Simulation summary

| formula | symmetry | method | remark | result |
|---|---|---|---|---|
| Tl4LaNp3O12 | Im-3m | DFT (r2SCAN) | - | splitting between the top valence band and the next same-spin band 0.37 eV |
| K2YGaBr6 | R3, no. 146 | r²SCAN+rVV10 shifted to the HSE06 gap | - | refractive index extrapolated to infinite wavelength 1.84; optical permittivity ε_opt 3.39; n(589 nm) 1.90; Δn (long-wavelength limit) 0.021; birefringence Δn at 589 nm 0.022; Abbe number (νd) 19 |
| MnFeIrSi | F-43m, no. 216 | DFT (r2SCAN) | - | mean Bader charge on manganese atoms 0.79 e; mean Bader charge on iron atoms 0.11 e; mean Bader charge on iridium atoms -1.51 e; mean Bader charge on silicon atoms 0.61 e |
| Rb3CuHg2F9 | C2/m, no. 12 | DFT (r2SCAN) | - | splitting between the top valence band and the next same-spin band 0.53 eV |
| NaBaNiH3 | P63/mmc, no. 194 | DFT (r2SCAN) | - | unsigned quadrupole coupling constant (QCC) of Ba 85.6 MHz; highest-frequency Ba NQR line 42.8 MHz; EFG Vzz (Ni) 16.9 ×10²¹ V/m²; (Vxx − Vyy)/Vzz at the Ni site 0.00; unsigned quadrupole coupling constant (QCC) of Ni 66.3 MHz; highest-frequency Ni NQR line 33.2 MHz |
| SrLaRu2Ge2 | P4mm, no. 99 | DFT (r2SCAN) | metallic, and in good metals electrons carry most of the heat | electron thermal conductivity ke at 300 K (WF law) 9.4 W/(m·K); Pugh ratio (K/G) 1.54; longitudinal sound velocity vL 3.84 km s⁻¹; shear-wave speed cs 2.26 km s⁻¹; mean sound speed 2.51 km s⁻¹; Debye characteristic temperature 263 K; κph,min 0.58 W/(m·K) |
| RbLiBaF4 | Cmcm, no. 63 | DFT (r2SCAN) | - | enthalpy of formation -3.5 eV atom⁻¹ |
| MnFeGe | P-62m | DFT (r2SCAN) | - | Mn local moment 3.32 μB; Fe local moment 2.14 μB |